Calculated properties

crystal; space group; case; theory; remark; result; measured
antifluorite Ir2P; -; -; PBE; -; "density of states within about 0.2 eV of the Fermi level 0.307 states/eV per atom; mean Fermi velocity 9.671 10⁵ m/s; shear modulus (Hill average) 85.71 GPa; Young's modulus (Hill average) 233.5 GPa; elastic constant C11 585.1 GPa; elastic constant C12 130.8 GPa"; -
B2 NiAl; Pm-3m; at 8 GPa; r2SCAN; -; "density of states within about 0.2 eV of the Fermi level 0.381 states/eV per atom; mean Fermi velocity 7.800 10⁵ m/s; melting point 2429 K"; NiAl (B2, Pm-3m) at ambient pressure: melting point = 1682 °C (DTA)
Hf4Si3Ge; Cmmm; cell parameters taken from Ti4Si3Ge; LAK; -; density of states within about 0.2 eV of the Fermi level 0.304 states/eV per atom; -
In2PSb; P3m1; -; WC; doubtful; density of states within about 0.2 eV of the Fermi level 0.054 states/eV per atom; -